First-principles data

## 4H-Cu
PW91 results
density of states within about 0.2 eV of the Fermi energy: 0.306 states/eV per atom
average vF: 9.822 10⁵ m/s

## Pb6SnSe7 (R-3)
SevenNet-0 (machine-learned potential) results
V/N: 29.8 Å3/atom